DFT results

r²SCAN+rVV10 gives CuLaTeS (space group P21/c) a density of 6.44 g/cm3, a formation energy ΔEcp relative to the most competing phases of -27 meV/atom and a cohesive energy Ec of 5.00 eV atom⁻¹.
DFT (r2SCAN) predicts that calcium aluminum chromium oxide (Ca2AlCrO5) (space group Ima2) has a maximum magnetic moment on an individual atom of 2.31 μB, a saturation magnetisation μ_0M_s of 0.00 T and an energy of the lowest non-ferromagnetic order relative to the ferromagnetic state of -103 meV per magnetic atom.
DFT (r2SCAN) predicts that a dilute Cl solute in AlTi3N4 (space group Pm-3m) has a ΔH_sol(Cl on N site) of 1.45 eV, a N-site substitutional solution enthalpy of Cl at solute saturation of 3.72 eV and a change in supercell volume on replacing one nitrogen atom with chlorine of 13.2 Å^3.
r²SCAN+rVV10 predicts that AgCs2SbCl6 double perovskite (210) (remark: perhaps lowered by a distortion) has a γ_surf of 0.32 J/m^2.
DFT (r2SCAN) gives RuSi15B8P8 (space group C2) a density of 2.93 g/cm3, a formation energy ΔEcp relative to the most competing phases of 126 meV/atom and a cohesive energy Ec of 4.94 eV atom⁻¹.
DFT-PBEsol gives zirconium tantalum nitride (ZrTaN) (space group P4/nmm) a shear modulus of elasticity of 102 GPa and a Young's modulus of 267 GPa.
r²SCAN+U gives α-FeBiO3 an enthalpy of formation of -1.53 eV atom⁻¹.
r²SCAN+rVV10, without spin-orbit coupling, at 300 K predicts that MgCu2SiTe4 (space group I-42m) has an electron density-of-states effective mass of 0.60 m₀ and a m*_DOS,h of 1.46 m₀.
RPBE gives the (131) surface of Sc5TiN6 (space group C2/m) a RPBE molecular adsorption energy of NH3 of -0.37 eV.
r²SCAN+rVV10 gives Hg4MnTe4S (space group I-4) an elongation of the equilibrium crystal habit of 1.214, a Wulff shape flatness of 1, a dominant facet family's share of the equilibrium crystal shape (ECS) area of 49 %, a mean surface energy of the equilibrium morphology of 0.31 J/m^2, a formation energy E_f of 5 nm NPs of -0.154 eV atom⁻¹ and an equilibrium morphology sphericity of 0.91.
r²SCAN+rVV10 gives Sc8CN3 (0001) (space group R-3m) a γ_surf of 1.58 J/m^2.
DFT (r2SCAN) gives Fe2Co2Al7 (space group C2/m) a maximum magnetic moment on an individual atom of 2.00 μB, a saturation magnetisation μ_0M_s of 0.40 T, a modulus of the electron spin polarization P(EF) of 22 % and an energy of the lowest non-ferromagnetic order relative to the ferromagnetic state of 18 meV per magnetic atom.
hybrid DFT (HSE06) predicts that ZnCu2SiSe2S2 (space group C2) has a calculated Eg (direct) of 2.06 eV.
r²SCAN+rVV10 gives thallium zinc fluoride (Tl2Zn3F8) (space group C2/m) a calculated band gap of 4.22 eV.
hybrid DFT (HSE06) gives LaTmO3 (space group Pnma) (remark: 4f levels left out) a calculated Eg (direct) of 6.46 eV and a calculated fundamental gap including spin–orbit effects of 6.43 eV.
Measurements on Y2O3 (cubic, Ia-3) find a band gap of 5.6 eV. hybrid DFT (HSE06) predicts that yttrium oxide (Y2O3) (space group R-3) has a calculated band gap of 5.74 eV.